{"formula": "ordered HgSe₀.₇₅Te₀.₂₅", "sg": "P3m1, #156", "xc": "SevenNet-l3i5 (machine-learned potential)", "bulk modulus B [GPa]": 39}
{"formula": "TbCo₃As", "sg": "P4/nmm, #129", "xc": "DFT-PBE", "mean atomic volume [Å³/atom]": 15.2}
{"formula": "SnGe₂SiO₈", "sg": "Imm2, #44", "case": "at 12 GPa", "xc": "DFT-PBEsol", "effective mass of electrons [m_0]": 0.29}
{"formula": "CoSeO₄F", "sg": "C2/c, #15", "xc": "DFT (r2SCAN)", "largest atomic spin magnetic moment [μ_B]": 3.090}